r2SCAN meta-GGA gives Zn3Ir on amorphous SiO2 (remark: a learned potential made the glass) an effective gate work function φ$_{m}$,eff of 3.781 eV, a separated-electrode WF of 4.030 eV and an unrelaxed work of separation of 0.187 J/m^2.